Calculated properties

| Compound | Symmetry | System | lab value | Theory | Remark | Result |
|---|---|---|---|---|---|---|
| FeCo3Ga2 | P4/mmm | - | - | DFT (r2SCAN) | - | bare conduction-electron plasma energy E_p 4.64 eV; lowest principal unscreened plasma frequency 3.43 eV; first (lowest) plasmon energy 17.18 eV; fraction of incident sunlight absorbed by an opaque specimen 45 %; T_vis of a 10 nm film 17 %; width of the hyperbolic frequency range 0.00 eV |
| CaZnCo2F8 | Cmmm | - | - | hybrid DFT (HSE06) | - | calculated direct band gap 5.16 eV |
| trigonal Sc2Au7Zn12 | P-3 | - | - | DFT (r2SCAN) | - | shortest Au–Zn distance 2.59 angstrom; shortest Sc–Au distance 2.92 angstrom |
| rhombohedral Bi2ZnFeO6 | R3 | - | - | r2SCAN+U | - | V_zz(Zn) 2.54 ×10²¹ V/m²; (V_xx − V_yy)/V_zz at the Zn site 0.09; magnitude of the Zn quadrupole coupling constant 7.49 MHz; highest-frequency Zn NQR line 2.24 MHz; V_zz(Fe) 3.22 ×10²¹ V/m²; (V_xx − V_yy)/V_zz at the Fe site 0.18 |
| filled skutterudite SmFe4P12 | - | 57Fe Mössbauer effect | - | DFT (r2SCAN) | - | Fe isomer shift relative to α-Fe 0.01 mm/s; Mössbauer quadrupole splitting of iron 0.54 mm/s; V_zz(Fe) 3.24 ×10²¹ V/m²; (V_xx − V_yy)/V_zz at the Fe site 0.00 |
| cubic HfRuPtZn | F-43m | - | - | DFT (r2SCAN) | - | shortest Hf–Pt distance 2.72 angstrom; shortest Hf–Ru distance 2.72 angstrom; shortest Ru–Zn distance 2.72 angstrom |
| Ta2Mn3Ir | R-3m | - | - | DFT (r2SCAN) | metallic, and in good metals electrons carry most of the heat | ratio of bulk to shear moduli (K/G) 1.51; v_l 4.98 km/s; sound velocity v_T (shear mode) 2.95 km/s; Debye velocity 3.27 km/s; Debye temperature 397 K; amorphous limit of the lattice thermal conductivity 1.0 W m-1 K-1 |
| rhombohedral NaBi2ScO6 | R3 | - | - | r2SCAN shifted to the HSE06 gap | - | calculated onset–gap separation (E_onset − E_gap) 0.03 eV; energy at which direct absorption first reaches 10 per micrometre 2.61 eV; absorption coefficient at 589 nm from direct transitions 4.4 per μm; ideal solar conversion efficiency of a 0.5 micron thick PV cell without phonon-assisted absorption 26.1 % |
| orthorhombic Ba2V2TeO10 | Pbca | - | - | DFT (r2SCAN) | - | shortest V–O distance 1.65 angstrom; shortest Te–O distance 1.89 angstrom; shortest Ba–O distance 2.71 angstrom |
| Mg2IrIn | I-4m2 | - | - | DFT (r2SCAN) | - | DOS at the Fermi level (SOC included) 0.34 per eV per atom |
| TiCuAuAl | F-43m | - | - | DFT (r2SCAN) | - | DOS at the Fermi level (SOC included) 0.45 per eV per atom |
| orthorhombic KPdPaTe3 | Cmcm | - | - | hybrid DFT (HSE06) | - | calculated direct band gap 1.22 eV; calculated E_gap with SO coupling 0.91 eV; calculated lowest direct energy gap with spin–orbit effects 1.09 eV |
| NaAg2EuF8 | I422 | - | - | r2SCAN shifted to the HSE06 gap | - | n(0) 1.64; ion-clamped dielectric constant 2.70; 589 nm refractive index 1.68; static electronic birefringence 0.084; birefringence Δn at 589 nm 0.101; constringence 17 |
| Y2PdAgGa4 | Amm2 | - | - | DFT (r2SCAN) | - | shear modulus G 57.6 GPa; Young's modulus 144 GPa; transverse contraction ratio 0.25; volumetric mass density 7.43 g/cm³; bulk modulus of elasticity 97.1 GPa; universal elastic anisotropy index 0.29 |
| Ra2YCr3O8 | P4/mmm | - | - | r2SCAN+U | - | PDOS(E_F) of radium 6d orbitals per eV per atom of Ra 0.032; PDOS(E_F) of yttrium 4d orbitals per eV per atom of Y 0.051; PDOS(E_F) of chromium 3d orbitals per eV per atom of Cr 0.28; PDOS(E_F) of oxygen 2p orbitals per eV per atom of O 0.084 |
| Ca2Sn3O8 | P63mc | - | - | DFT (r2SCAN) | - | bulk modulus B 115 GPa |
| orthorhombic Rb2BaCdSb2 | Pmc2_1 | - | - | r2SCAN+SOC | - | valence-band spin splitting 0.00 meV; spin-splitting coefficient α_VB 0.15 eV Å; spin splitting of the conduction band 0.00 meV; conduction-band spin-splitting constant α 0.07 eV Å |
| cubic MgRhIrSi | F-43m | - | - | DFT (r2SCAN) | - | lightness (L*) 73; a* coordinate in CIELAB color space 1; CIELAB yellow-blue coordinate b* -2; C* 2 |
| MnCoB | Fmmm | - | - | DFT (r2SCAN) | - | average Mn Bader charge 0.55 e; average Co Bader charge 0.08 e; average B Bader charge -0.63 e |
| cubic YBiF6 | Fm-3m | - | - | DFT (r2SCAN) | - | bulk modulus of elasticity 73.2 GPa |
| monoclinic YMnF5 | C2/c | - | - | r2SCAN+SOC | - | magnetocrystalline anisotropy constant 0.015 MJ/m³; MAE 0.0099 meV per magnetic atom |
| TcBr3Cl | Cc | - | - | r2SCAN+rVV10 | - | m_e* (5° from [001]) 6.2 m_e; b-axis electron effective mass 9.5 m_e; electron effective mass m* along a direction tilted 5° from the reciprocal axis a* 16 m_e |
| cubic Mg6CrO8 | Fm-3m | - | - | r2SCAN+U | - | shortest Cr–O distance 1.92 angstrom; shortest Mg–O distance 2.09 angstrom |
| AgAlI4 | I-4 | - | - | r2SCAN+rVV10 shifted to the HSE06 gap | - | n(0) 2.04; ion-clamped dielectric constant 4.17; 589 nm refractive index 2.11; static electronic birefringence 0.010; birefringence Δn at 589 nm 0.009; constringence 21 |
| tetragonal La2NiCu3As4 | P-4m2 | - | - | DFT (r2SCAN) | - | V/N 18.0 A^3/atom |
| monoclinic Ag2Mn2GeS6 | C2/m | - | - | DFT (r2SCAN) | - | separation of the two highest valence bands in the VBM spin channel 0.26 eV |
| orthorhombic Pd2Si (dipalladium silicide) | Pnma | - | Pd2Si (P-62m): density = 9.6 g/cm³ | DFT (r2SCAN) | - | shear modulus G 45.9 GPa; Young's modulus 127 GPa; transverse contraction ratio 0.39; volumetric mass density 9.39 g/cm³; bulk modulus of elasticity 184 GPa; universal elastic anisotropy index 2.2 |
| orthorhombic V6IrGa | Amm2 | - | - | DFT (r2SCAN) | - | unscreened plasma frequency 2.53 eV; v_F,rms 3.05 ×10⁵ m/s; resistivity–mean free path product (ρλ) 26.3 ×10⁻¹⁶ Ω m²; minimum plasma energy ħω_p 2.01 eV; ω_p,max 2.81 eV; ρ × λ (best axis) 21.7 ×10⁻¹⁶ Ω m² |
| YRh2B2 | Fddd | - | - | DFT (r2SCAN) | - | V/N 14.2 A^3/atom |
| Ti4Au2Ga5 | P2/m | - | - | DFT (r2SCAN) | - | formation energy -0.45 eV/atom |
| rhombohedral Pr2Rh3Si | R-3m | - | - | DFT (r2SCAN) | - | ε_1 at 633 nm 0.02; dielectric loss factor ε″ at 633 nm wavelength 25 |
| hexagonal LaSc5Al3 | P6_3/mcm | - | - | DFT (r2SCAN) | - | density of states at the Fermi energy 0.99 per eV per atom |